amorphous In-Ga oxide (In:Ga = 1:5), In atom (bonded to 5 O; 2.59 Å from the defect) at interstitial H (charge -1; as a hydroxyl; nearest metals Ga at 2.4 Å, Ga at 2.5 Å, In at 2.6 Å, Ga at 3.0 Å and Ga at 3.1 Å)
functional: r2SCAN
remark: not checked against measurements; a learned potential made the glass; metals trap two of the electrons, and in HSE06 such forms are almost never as stable as charge +1; without the cell's charged background, about 0.2 eV higher per unit of positive charge; with the core hole its sign may differ
In 1s binding energy shift without final-state effects, relative to the In average in the defect-free film: 0.30 eV
In 1s BE shift (initial state only, same atom, defective minus pristine): -0.21 eV

hydroxylated wurtzite ZnO(0001), with 5.6 bridging OH per nm², ordered monolayer of the aminosilane C12H29NSi (O-H* + R-SiMe2(NMe2) → O-SiMe2R* + HNMe2, R = octyl), coverage 2.22 molecules nm⁻², 2 per surface cell
functional: optB88-vdW on rev-vdW-DF2 geometries
remark: this kind of calculation missed its lab check; the polar slab has an unscreened field; such changes were mostly too negative
work function shift ΔΦ on coating (vacuum-level step, excluding band bending): 0.66 eV

the aqueous cleavage of the Si-N bond of Si(CH3)2(NH2)-NHSiH3 (a cluster model of SiCN) by HF2⁻ with NH4⁺, 3 further explicit waters, etchant at 1 mol/L, its parts already together, associative path
functional: r2SCAN-D4/SMD//B3LYP-D4
remark: this method missed its lab check; the change with temperature is unreliable; probably overstates the barrier, as another protonated group would leave first; ωB97M-V's Si-N barriers are far below those from measured etch rates
log10(k_Eyring/s⁻¹) per bond at 80 °C with 1 mol/L pre-associated etchant: 7.7

amorphous In-Ga-Zn oxide (In:Ga:Zn = 1:3:2), O atom (bonded to 2 Ga and 1 Zn; 2.80 Å from the defect) at interstitial H (charge +1; as a hydroxyl; nearest metals Ga at 2.3 Å, Zn at 2.4 Å, Zn at 2.4 Å, Ga at 2.7 Å and Zn at 2.7 Å)
functional: HSE06 on r2SCAN geometries
remark: such values missed their lab check; a learned potential made the glass
NQCC C_Q for ¹⁷O: 6.54 MHz

monoclinic HfO2(010) with platinum(111) top and bottom electrodes, O atom (bonded to 4 Hf at 2.09 to 2.69 Å; 2.5 Å from the defect's centre; 4.3 Å into the monoclinic HfO2(010) from the electrode's outer plane) at interstitial F (1.9 Å into the monoclinic HfO2(010) from the electrode's outer plane) in a stack
functional: r2SCAN ΔSCF
remark: atoms' shifts narrowly missed their lab check; one small model of the interface
O 1s core-level shift relative to the same atom in the defect-free structure: -0.26 eV

hexagonal Pd2Si (space group P-62m, No. 189), Fe2P-type, uniaxial tension along [0001], other stress components relaxed
functional: RPBE
remark: the same calculation in r2SCAN missed its lab check; in r2SCAN an instability sets in before the peak
ideal tensile strength (ITS, first local maximum in true stress): 20.4 GPa

near-interface Al-O bond (regular, non-defective) in the Al2O3/Si(001) stack, 1.8 Å into the amorphous Al2O3 from interface 1, the upper (001) face of Si against Al2O3, total charge 0, reaction: Al-O + H2 → Al-H + H-O
functional: r2SCAN + harmonic transition-state theory
remark: one path at one site in one model; only H's modes are counted, with one too many at the saddle; no tunnelling; not checked against measurements
factor by which the forward reaction is faster with hydrogen than with deuterium at 125 °C: 0.9
factor by which the forward reaction is faster with hydrogen than with deuterium at 400 °C: 1.1
KIE (kH/kD) of the reverse reaction at 125 °C: 1.7
KIE (kH/kD) of the reverse reaction at 400 °C: 1.2

hexagonal WC (space group P-6m2, No. 187), Br_i diffusion, Br on the C site with that atom kicked out in the ground state, at the highest saddle point for 3D diffusion, where Br has 3 C and 4 W neighbors
functional: r2SCAN
lowest of the three local vibrational mode energies of Br (host atoms fixed): 28 meV
second-lowest of the three local vibrational mode energies of Br (host atoms fixed): 48 meV
highest vibrational mode energy ħω of Br (host atoms fixed): 52 meV

amorphous SiO2 with 2.1 OSiMe3 and 2.1 OH per nm², etch step (*O)3Si(OSi(CH3)3) + HF(g) → (*O)2SiF(OSi(CH3)3) + *OH (HF breaking the Si-O back bond), at the Si that starts bonded to O at 1.59, O at 1.61, O at 1.65 and O at 1.65 Å, whose 1.65 Å bond breaks, 1.45 nm² cell
functional: HSE06-D3(BJ)//r2SCAN+rVV10
remark: one patch of a glass that a learned potential made; one site of one small amorphous model
calculated Eg of the thin slab before reaction, surface states included: 6.50 eV
highest occupied level of the slab relative to the vacuum level before reaction: -7.68 eV
vacuum-aligned LUMO level of the starting slab: -1.18 eV
calculated HOMO–LUMO gap of the thin slab at the transition state, including surface states: 6.29 eV
calculated E_gap (thin slab, incl. surface states, products adsorbed): 6.37 eV

the reaction Ru(C6H6)* → Ru* + C6H6* on Al/Ru-terminated RuAl(110)
functional: harmonic transition-state theory on r2SCAN+rVV10//rev-vdW-DF2
remark: the same calculation in rev-vdW-DF2 missed its lab check on barriers; the slab's lower magnetic state isn't used
log10(kf/s⁻¹) at 200 °C: 1.7
log10(kf/s⁻¹) at 300 °C: 3.4
log10(kf/s⁻¹) at 400 °C: 4.7
base-10 logarithm of the per-site reverse rate constant in s⁻¹ at 300 °C and unit coverages: 8.1

an N vacancy with added H near the interface of Al2O3 on GaN(0001), 1.5 Å into the GaN from interface 1, the Ga face, (0001), of GaN against Al2O3
functional: TASK
remark: one site in one model; one charge is only metastable; the passivant doesn't stay bonded at the defect; includes a wider rearrangement of the stack; its depth differs with its charge; the same calculation in HSE06 missed its lab check
+3/+2 CTL relative to the GaN VBM: -0.12 eV

tungsten substituting for gallium together with added hydrogen near the amorphous Al2O3/amorphous InGa3Zn2O8 interface, a-InGa3Zn2O8 side of interface 1, d = 6.4 Å
functional: HISS
remark: one site in one model; includes a wider rearrangement of the stack; an unsure charge correction; not checked against measurements
energy required to remove the H atom to a free neutral atom at fixed defect charge +3: 3.74 eV
H binding energy with EF at the valence band edge of a-InGa3Zn2O8 (free-atom reference, positive = bound): 6.45 eV
E_bind of H (isolated-atom reference, positive = stable against loss of the atom), EF at mid-gap of amorphous InGa3Zn2O8: 4.55 eV
energy released on binding a free H atom, with the Fermi level at the conduction-band minimum of amorphous InGa3Zn2O8: 2.90 eV